orthorhombic Al4PAs2Sb (space group Pmm2) | MACE-MPA-0 (machine-learned potential) | G_H 34.19 GPa | Hill-averaged Young's modulus 89.25 GPa | Poisson's ratio (Voigt–Reuss–Hill average) 0.305 | Vickers hardness H_V from an empirical formula 5.163 GPa | speed of sound (longitudinal, polycrystalline) 5.860 km/s | transverse elastic wave velocity in the polycrystal 3.103 km/s
monoclinic Sr2ZrSnO6 (space group C2/m) | MACE-MPA-0 (machine-learned potential) | G_H 75.48 GPa | Hill-averaged Young's modulus 193.0 GPa | Poisson's ratio (Voigt–Reuss–Hill average) 0.279 | speed of sound (longitudinal, polycrystalline) 6.573 km/s | transverse elastic wave velocity in the polycrystal 3.642 km/s | Θ_D (elastic) 500.7 K
ZrTi7Si8 (space group Pmmm) | PET-OMAD-S (machine-learned potential) | G_H 47.51 GPa | Hill-averaged Young's modulus 127.0 GPa | Poisson's ratio (Voigt–Reuss–Hill average) 0.337 | speed of sound (longitudinal, polycrystalline) 6.450 km/s | transverse elastic wave velocity in the polycrystal 3.197 km/s | Θ_D (elastic) 437.7 K
tetragonal FeAl2 (space group I4/mmm), constrained to the RuAl2 lattice | DFT (PBEsol) | G_H 82.34 GPa | Hill-averaged Young's modulus 195.4 GPa | elastic modulus C11 172.6 GPa | elastic modulus C12 54.65 GPa | elastic modulus C13 76.94 GPa | elastic modulus C33 175.3 GPa
hexagonal Sr2Cu5Cd5 (space group P-6m2) | SevenNet-l3i5 (machine-learned potential) | G_H 16.67 GPa | Hill-averaged Young's modulus 45.36 GPa | elastic modulus C11 67.35 GPa | elastic modulus C12 37.71 GPa | elastic modulus C13 48.74 GPa | elastic modulus C33 97.28 GPa
Cs2TaNbO6 (space group Pmm2) | MACE-MPA-0 (machine-learned potential) | G_H 25.62 GPa | Hill-averaged Young's modulus 67.44 GPa | Poisson's ratio (Voigt–Reuss–Hill average) 0.316 | speed of sound (longitudinal, polycrystalline) 4.154 km/s | transverse elastic wave velocity in the polycrystal 2.154 km/s | Θ_D (elastic) 268.4 K
tetragonal PtPdFe2 (space group P4mm) | PET-OMat-S (machine-learned potential) | G_H 35.64 GPa | Hill-averaged Young's modulus 99.81 GPa | elastic modulus C11 241.0 GPa | elastic modulus C12 88.62 GPa | elastic modulus C13 170.4 GPa | elastic modulus C33 194.5 GPa
BiTi2SbO6 (space group Cm) | PET-OMat-S (machine-learned potential) | G_H 28.94 GPa | Hill-averaged Young's modulus 74.25 GPa
rhombohedral Al4NP2As (space group R3m) | DFT (PBE) | G_H 37.36 GPa | Hill-averaged Young's modulus 97.87 GPa | elastic modulus C11 126.6 GPa | elastic modulus C12 72.18 GPa | elastic modulus C13 46.51 GPa | elastic modulus C33 192.8 GPa
cinnabar-type cadmium telluride, constrained to the HgTe lattice | r2SCAN meta-GGA (remark: doubtful) | G_H 17.48 GPa | Hill-averaged Young's modulus 45.53 GPa | elastic modulus C11 58.10 GPa | elastic modulus C12 22.97 GPa | elastic modulus C13 30.05 GPa | elastic modulus C33 64.82 GPa; vs experiment: unstrained CdTe (F-43m): shear modulus = 14 GPa (polycrystal, 298 K); unstrained CdTe (cubic, F-43m): Young's modulus = 36.52 GPa
tetragonal WO3 (tungsten trioxide) (space group P4/nmm) | DFT (PBE) | G_H 90.91 GPa | Hill-averaged Young's modulus 226.9 GPa | elastic modulus C11 336.0 GPa | elastic modulus C12 187.6 GPa | elastic modulus C13 81.57 GPa
orthorhombic Al3P2N (space group Cmc2_1) | PET-OMAD-S (machine-learned potential) | G_H 53.13 GPa | Hill-averaged Young's modulus 137.3 GPa | Poisson's ratio (Voigt–Reuss–Hill average) 0.292 | Vickers hardness H_V from an empirical formula 8.022 GPa | speed of sound (longitudinal, polycrystalline) 8.248 km/s | transverse elastic wave velocity in the polycrystal 4.466 km/s
trigonal CV2 (space group P-3m1) | PET-MAD-S 1.6 (machine-learned potential) | G_H 116.9 GPa | Hill-averaged Young's modulus 296.6 GPa | elastic modulus C11 459.9 GPa | elastic modulus C12 87.54 GPa | elastic modulus C13 93.24 GPa | elastic modulus C33 450.9 GPa
monoclinic MoCrBi4 (space group C2) | PET-OMat-S (machine-learned potential) | G_H 21.94 GPa | Hill-averaged Young's modulus 58.19 GPa | Poisson's ratio (Voigt–Reuss–Hill average) 0.326 | speed of sound (longitudinal, polycrystalline) 2.895 km/s | transverse elastic wave velocity in the polycrystal 1.470 km/s | Θ_D (elastic) 163.8 K
rhombohedral YSc2Al2N5 (space group R3m) | MACE-MPA-0+D3(BJ) (machine-learned potential) | G_H 133.8 GPa | Hill-averaged Young's modulus 331.3 GPa | elastic modulus C11 406.8 GPa | elastic modulus C12 139.4 GPa | elastic modulus C13 95.56 GPa | elastic modulus C33 422.6 GPa
trigonal TiO2 (titanium dioxide) (space group P3_221) | rigid-ion Morse (force field) | G_H 17.80 GPa | Hill-averaged Young's modulus 50.11 GPa | elastic modulus C11 119.8 GPa | elastic modulus C12 64.69 GPa | elastic modulus C13 81.01 GPa | elastic modulus C33 121.1 GPa; vs experiment: TiO2 (phase not stated): Young's modulus = 282 GPa; TiO2 (rutile, P42/mnm): shear modulus = 115 GPa
orthorhombic PtCdPb (space group Imma) | PET-OMat-S (machine-learned potential) | G_H 19.80 GPa | Hill-averaged Young's modulus 54.03 GPa | Poisson's ratio (Voigt–Reuss–Hill average) 0.364 | speed of sound (longitudinal, polycrystalline) 2.711 km/s | transverse elastic wave velocity in the polycrystal 1.253 km/s | Θ_D (elastic) 148.7 K
tetragonal ordered Mg2Si0.5Ge0.5 (space group P4/mmm) | r2SCAN meta-GGA | G_H 50.52 GPa | Hill-averaged Young's modulus 117.4 GPa | elastic modulus C11 125.2 GPa | elastic modulus C12 24.99 GPa | elastic modulus C13 23.22 GPa
tetragonal ordered AlP0.25As0.75 (space group I-42m) | PET-OMat-S (machine-learned potential) | G_H 41.11 GPa | Hill-averaged Young's modulus 103.3 GPa | elastic modulus C11 108.6 GPa | elastic modulus C12 51.96 GPa | elastic modulus C13 51.98 GPa | elastic modulus C33 108.2 GPa
tetragonal ordered Zr0.2Ti0.8N (space group I4/m) | GFN1-xTB (tight binding) | G_H 111.7 GPa | Hill-averaged Young's modulus 288.4 GPa | elastic modulus C11 387.1 GPa | elastic modulus C12 153.7 GPa | elastic modulus C13 148.8 GPa | elastic modulus C33 394.0 GPa
orthorhombic In2Al2PAs3 (space group Pmm2) | DFT (PBEsol) | G_H 33.62 GPa | Hill-averaged Young's modulus 86.34 GPa | Poisson's ratio (Voigt–Reuss–Hill average) 0.284 | Vickers hardness H_V from an empirical formula 5.076 GPa | speed of sound (longitudinal, polycrystalline) 4.960 km/s
rhombohedral ordered Cd0.5Zn0.5Se (space group R3m) | SevenNet-l3i5+D3(BJ) (machine-learned potential) | G_H 14.53 GPa | Hill-averaged Young's modulus 39.99 GPa | elastic modulus C11 74.46 GPa | elastic modulus C12 41.28 GPa | elastic modulus C13 40.19 GPa | elastic modulus C33 94.53 GPa
NiCuAl2 (space group P4/mmm) | SevenNet-0 (machine-learned potential) (remark: doubtful: it relaxed to a cell whose proportions differ from the given one's by over 8%) | G_H 25.54 GPa | Hill-averaged Young's modulus 72.53 GPa | elastic modulus C11 216.7 GPa | elastic modulus C12 122.6 GPa | elastic modulus C13 138.2 GPa | elastic modulus C33 151.5 GPa
tetragonal ordered Ta0.5Nb0.5Ru (space group P4/mmm) | PET-OMat-S (machine-learned potential) | G_H 75.08 GPa | Hill-averaged Young's modulus 202.7 GPa | elastic modulus C11 353.9 GPa | elastic modulus C12 148.7 GPa | elastic modulus C13 176.5 GPa | elastic modulus C33 312.0 GPa